First-principles data

r2SCAN run on BaBi₂Ga (C2/c) finished: G-modulus = 14 GPa, Young's modulus = 37 GPa
r2SCAN+rVV10 run on ordered ZnSe₀.₇₅S₀.₂₅ (I4̄2m) finished: G-modulus = 31 GPa, Young's modulus = 81 GPa
r2SCAN+rVV10 run on Hg₈MnTe₁₂Zn₃ (P1) finished: G-modulus = 16 GPa, Young's modulus = 42 GPa
r2SCAN run on Ga₁₂O₁₉Sr (P6₃/mmc) finished: G-modulus = 85 GPa, Young's modulus = 224 GPa
r2SCAN+rVV10 run on BiIn₂La (P4/mmm) finished: G-modulus = 24 GPa, Young's modulus = 64 GPa
r2SCAN run on SrLaMgRuO6 (Pc) finished: G-modulus = 79 GPa, Young's modulus = 201 GPa
r2SCAN run on Ni5Ge3 (C2/c) finished: G-modulus = 61 GPa, Young's modulus = 165 GPa
r2SCAN+rVV10 run on Cs₄Te₄Zr (C2/c) finished: G-modulus = 4 GPa, Young's modulus = 10 GPa
r2SCAN run on Mg₂MnPd₅ (Pbam) finished: G-modulus = 41 GPa, Young's modulus = 111 GPa
r2SCAN+rVV10 run on stannite CuGaSe₄Zn₂ (I4̄2m) finished: G-modulus = 31 GPa, Young's modulus = 81 GPa
r2SCAN run on Mo₂Ta₃ (R3̄m) finished: G-modulus = 79 GPa, Young's modulus = 212 GPa
r2SCAN run on LuCuO3 (Pnma) finished: G-modulus = 70 GPa, Young's modulus = 182 GPa
r2SCAN+rVV10 run on CdZnSi2As4 (I-4) finished: G-modulus = 41 GPa, Young's modulus = 103 GPa
r2SCAN run on Cd₂CuInS₄ (I4̄) finished: G-modulus = 21 GPa, Young's modulus = 58 GPa
r2SCAN run on Ga₂Mg₄Sr (Cmmm) finished: G-modulus = 29 GPa, Young's modulus = 72 GPa
r2SCAN+rVV10 run on Ca2MgCu2 (P4/mbm) finished: G-modulus = 21 GPa, Young's modulus = 54 GPa